DFT results

* SnGeSb4Te8, sheet, +1.6% uniaxial strain in its plane, at right angles to a shortest lattice vector, other dimensions held: HSE06 (remark: doubtful: the step to a band edge, which was taken from another method's bands, may not hold here) CBM depth below vacuum 5.13 eV
* ordered BaZr0.5Ti0.5O3 (#123), uniaxial [001] strain of -1.5%, laterally clamped: rigid-ion Morse (force field) strain energy Es 3.153 meV atom⁻¹, axial stress under uniaxial loading (tensile positive) -5.002 GPa
* RuCrN2 (P3m1), on the lattice of RuWN2: PBEsol D(E) averaged from about 0.2 eV below to about 0.2 eV above EF 0.798 states/eV per atom, spin polarization near the Fermi level -10.98 %, max. atomic spin moment ms 1.273 μB
* InRbTe2 (#140): PBEsol effective mass of electrons 0.28 mₑ
* Cd3S2Se (P3m1), -0.75% biaxial strain in the (0001) plane: PBE strain perpendicular to the (0001) plane 0.633 %
* Bi4Sb2Te9, sheet: PBEsol effective mass of electrons 0.09 mₑ
* HfSiO4 (P2): HSE06@PBE calculated electronic band gap 6.33 eV; vs experimental value: HfSiO4 (amorphous): band gap = 6.0 eV
* Au3AgSn4 (Pmma): PBE (remark: doubtful: it includes the strain energy of another functional's geometry) formation energy -0.11 eV per atom
* Co2HfSi2 (I4/mmm), at 16 GPa: PBE D(E) averaged from about 0.2 eV below to about 0.2 eV above EF 0.448 states/eV per atom
* BiInAu10 (#5), -0.5% (100) biaxial strain: PBEsol longest In bond length in the first coordination shell 2.977 Å, strain perpendicular to the (100) plane 0.585 %
* ordered Sn0.25Si0.75C (#156): PBE lattice parameter along the a axis 3.219 Å, lattice constant c 10.60 Å, density 4.382 g/cm³, mean nearest-neighbour (NN) spacing 1.916 Å
* LaAgO2 (R-3m), +1% uniaxial strain along [0001]: LDA calculated minimum vertical band gap 2.997 eV